First-principles data

1. As4 Ca3 In2 in Pnnm, #58, As antisite on the In site, in the growth regime where the defect forms most readily: r2SCAN+rVV10 with HSE06 band edges (remark: further charges may be stable) formation energy E_f of the defect with charge +2 for a Fermi level at the top of the valence band 1.20 eV, formation energy E_f of the defect with charge +1 for a Fermi level at the top of the valence band 1.04 eV, formation energy E_f of the defect with charge 0 for a Fermi level at the top of the valence band 1.09 eV, formation energy E_f of the defect with charge -1 for a Fermi level at the top of the valence band 2.03 eV, formation energy E_f of the defect with charge -2 for a Fermi level at the top of the valence band 2.81 eV
2. Be2 Mg1 Te3 in Cc, #9, missing Be atom, 4a position (0.5, 0.24, 0.99), optimal growth conditions for forming this defect: r2SCAN+rVV10 with HSE06 band edges (remark: further charges may be stable) formation energy E_f of the defect with charge -1 for a Fermi level at the top of the valence band 2.17 eV, formation energy E_f of the defect with charge -2 for a Fermi level at the top of the valence band 3.37 eV
3. Mo1 Se8 W3 in P6̄m2, #187, missing Se atom, 2h site at (1/3, 2/3, 0.44), under growth conditions most favorable to the defect: r2SCAN+rVV10 with HSE06 band edges formation energy E_f of the defect with charge 0 for a Fermi level at the top of the valence band 2.16 eV, formation energy E_f of the defect with charge -1 for a Fermi level at the top of the valence band 3.04 eV, formation energy E_f of the defect with charge -2 for a Fermi level at the top of the valence band 4.61 eV
4. YAB (YAl3(BO3)4) in R32, Al on Y's site, in the growth that favours it most: r2SCAN with HSE06 band edges formation energy E_f of the defect with charge 0 for a Fermi level at the top of the valence band 1.99 eV, formation energy E_f of the defect with charge -1 for a Fermi level at the top of the valence band 8.11 eV, formation energy E_f of the defect with charge -2 for a Fermi level at the top of the valence band 14.86 eV